Within r2SCAN+rVV10, a gain peak (mostly the O-H stretch of weakly hydrogen-bonded OH bonded to Si; the 2nd highest in wavenumber of 3 such) in the infrared difference spectrum (after less before, reacting groups only, field normal to the surface, 20 cm-1 line width) of the step Hf-O-H* + TiCl4 → Hf-O-TiCl3* + HCl (earlier: HfCl4 binds at O-H and loses Cl as HCl, then H2O replaces the grafted group's Cl with OH, releasing HCl (three times)) on low-cristobalite SiO2(101) (single-silanol coverage: 4.9 nm⁻²) (1.6 nm² surface cell) (remark: not checked against measurements; the product may have lower forms) is found to have an infrared intensity gained (per cell, as that of one line of the same height) of 110 km/mol.